orthorhombic Pt3Co2V3 [Pmmm, no. 47]
functional: r2SCAN
V 3d electron count per atom (filled states): 3.9
normalized first moment of the occupied V 3d projected density of states about E_F: -2.06 eV
Co 3d electron count per atom (filled states): 7.8
normalized first moment of the occupied Co 3d projected density of states about E_F: -2.24 eV
Pt 5d electron count per atom (filled states): 8.9
normalized first moment of the occupied Pt 5d projected density of states about E_F: -4.41 eV

orthorhombic Ga5Pd5Y2 [Pmmm, no. 47]
functional: r2SCAN
colour parameter L*: 73
a*: 8
colour coordinate b*: 3
chroma (C*_ab): 9

triclinic VSn2KBr8 [P-1, no. 2]
functional: r2SCAN+U+rVV10
hole eff. mass (13° from ab-plane normal): 3.4 m_e
m*_h (13° off [110]): 5.6 m_e
m*_h (8° off [1−10]): 22 m_e

tetragonal SnPdRhLaAs [P4/nmm, no. 129]
functional: r2SCAN
As 4s partial density of states at the Fermi level per eV per As atom: 0.055
As 4p partial density of states at the Fermi level per eV per As atom: 0.19

triclinic InCoF6 [P-1, no. 2]
functional: r2SCAN+U
hole effective mass m_h* at 8° from [001]: 2.6 m_e
m*_h (10° off [1−10]): 3.8 m_e
m*_h (8° off [11−1]): 7.3 m_e

triclinic C9H13Cl2N3O [P-1, no. 2]
functional: r2SCAN+rVV10
volume per atom: 9.5 Å³/atom

trigonal IrRbSe2 [P-3m1, no. 164]
functional: r2SCAN + spin-orbit coupling
VB spin splitting: 0.00 meV
valence-band linear Rashba/Dresselhaus spin-splitting coefficient: 0.00 eV Å
magnitude of the conduction-band spin splitting: 0.00 meV
k-linear conduction-band spin-splitting coefficient: 0.00 eV Å

triclinic C12H11N5O6S [P-1, no. 2]
functional: HSE06
calculated direct band gap: 3.20 eV
bandgap calculated with spin–orbit coupling (SOC): 3.14 eV

K2RhNp3O12 [P1]
functional: r2SCAN+U
average K Bader charge: 0.91 e
average Rh Bader charge: 1.78 e
average Np Bader charge: 2.86 e
average O Bader charge: -1.01 e

rhombohedral ScAsO3 [R3m, no. 160]
functional: r2SCAN
calculated band-gap energy: 4.64 eV

orthorhombic V3ZnO8 [Iba2, no. 45]
functional: r2SCAN+U
V_zz(Zn): 1.95 ×10²¹ V/m²
η of the EFG at Zn: 0.75
size of the Zn NMR quadrupolar coupling C_Q: 5.74 MHz
highest-frequency Zn NQR line: 1.58 MHz

Y3Rh4Zn4 [Immm]
functional: r2SCAN
Y 4d partial density of states at the Fermi level per eV per Y atom: 0.47
Rh 4d partial density of states at the Fermi level per eV per Rh atom: 0.36
Zn 3d partial density of states at the Fermi level per eV per Zn atom: 0.010

LiNbO3-type ULiO3
functional: r2SCAN+U shifted to the HSE06 gap
photon energy at which the direct absorption coefficient reaches 1 μm⁻¹: 4.08 eV
calculated absorption edge offset above E_g: 0.36 eV
photon energy at which the direct absorption coefficient reaches 10 μm⁻¹: 5.17 eV
α at 589 nm (direct transitions only): 0.00 per μm
ideal PCE at 0.5 μm absorber thickness (direct transitions only): 0.1 %

monoclinic CoLaPbSbO6 [Pc, no. 7]
functional: r2SCAN+U
net magnetization: 0.00 μ_B/atom

tetragonal Pt2VTa5 [P-4m2, no. 115]
functional: r2SCAN
elastic modulus c11: 463 GPa
elastic modulus c12: 125 GPa
elastic modulus c13: 119 GPa
elastic modulus c33: 450 GPa
elastic modulus c44: 91.0 GPa
elastic modulus c66: 82.8 GPa

EuY2F8 [Cm]
functional: r2SCAN shifted to the HSE06 gap
long-wavelength index of refraction: 1.55
ion-clamped dielectric constant: 2.41
optical constant n at 589 nm: 1.57
optical anisotropy Δn in the long-wavelength limit: 0.021
birefringence at 589 nm: 0.021
Abbe value: 62

monoclinic C10H6Cl6CuN2 [C2/c, no. 15]
functional: r2SCAN+rVV10 shifted to the HSE06 gap
photon energy at which the direct absorption coefficient reaches 1 μm⁻¹: 3.23 eV
calculated absorption edge offset above E_g: 0.03 eV
photon energy at which the direct absorption coefficient reaches 10 μm⁻¹: 4.48 eV
α at 589 nm (direct transitions only): 0.00 per μm
ideal PCE at 0.5 μm absorber thickness (direct transitions only): 1.6 %

EuCm3V4O16 [C222]
functional: r2SCAN
μ_Eu: 5.97 Bohr magnetons

monoclinic Sn2SF2 [C2/m, no. 12]
functional: r2SCAN + spin-orbit coupling
VB spin splitting: 0.00 meV
valence-band linear Rashba/Dresselhaus spin-splitting coefficient: 0.00 eV Å
magnitude of the conduction-band spin splitting: 0.00 meV
k-linear conduction-band spin-splitting coefficient: 0.00 eV Å

monoclinic USr2Tl3Se6 [C2/m, no. 12]
functional: r2SCAN+rVV10 shifted to the HSE06 gap
long-wavelength index of refraction: 2.66
ion-clamped dielectric constant: 7.08
optical constant n at 589 nm: 3.14
optical anisotropy Δn in the long-wavelength limit: 0.139
birefringence at 589 nm: 0.244
photon energy at which the direct absorption coefficient reaches 1 μm⁻¹: 1.97 eV

tetragonal PdFeYSi2 [I-4m2, no. 119]
functional: r2SCAN
maximum sphere-projected spin moment: 2.30 Bohr magnetons

orthorhombic Mo2UO8 [Pban, no. 50]
functional: r2SCAN+U
energy separation to the next valence band of the same spin: 0.00 eV

tetragonal ordered TiIn0.2Ga0.8 [P4/mmm, no. 123]
functional: r2SCAN
bulk resistivity times mean free path along the axis where the product is largest: 43.2 ×10⁻¹⁶ Ω m²

monoclinic IrLi5O4 [C2/m, no. 12]
functional: HSE06
calculated direct band gap: 1.89 eV

tetragonal Al11S16 [P-4m2, no. 115]
functional: r2SCAN
Al 3p partial density of states at the Fermi level per eV per Al atom: 0.083
S 3p partial density of states at the Fermi level per eV per S atom: 0.028

monoclinic Cu3Te4 [C2/m, no. 12]
functional: r2SCAN
ε_1 at 633 nm: -16
imaginary part of the dielectric function at 633 nm: 7.8

cubic Tl18MgNa14K6 [Pm-3, no. 200]
functional: r2SCAN
dE_g/dP: 0.5 meV/GPa
calculated change in band gap per unit volumetric strain: -0.01 eV
bulk modulus under hydrostatic loading: 18.9 GPa

tetragonal Ni4CaGe6 [I-42m, no. 121]
functional: r2SCAN
mean Bader basin volume V_Bader of Ca: 12.9 Å³
mean Bader basin volume V_Bader of Ni: 12.7 Å³
mean Bader basin volume V_Bader of Ge: 18.1 Å³

tetragonal Au6AgGe [P4/mmm, no. 123]
functional: r2SCAN
closest Ag–Au contact distance: 2.91 Å
closest Au–Au contact distance: 2.91 Å
closest Au–Ge contact distance: 2.91 Å

Sc6Ge2Te3Se [C2/m]
functional: r2SCAN
V_zz(Ge): 0.63 ×10²¹ V/m²
η of the EFG at Ge: 0.46
size of the Ge NMR quadrupolar coupling C_Q: 2.97 MHz
highest-frequency Ge NQR line: 0.486 MHz
V_zz(Se): -1.49 ×10²¹ V/m²
η of the EFG at Se: 0.40

orthorhombic Rh2Mg9Ca3 [Immm, no. 71]
functional: r2SCAN
calculated band-gap energy: 0.00 eV

tetragonal Al4Au3TiY2 [P-4m2, no. 115]
functional: r2SCAN
bulk resistivity times mean free path along the axis where the product is largest: 72.0 ×10⁻¹⁶ Ω m²